Compound	Symmetry	Case	Functional	Result
HfSSe	-	sheet	WC	electron affinity χ 5.2 eV
tetragonal LaY<sub>3</sub>P<sub>4</sub>	I4/mmm	-	vdW-DF-C09	near-Fermi-level density of states (DOS, window half-width ≈ 0.4 eV) 0.132 states/eV per atom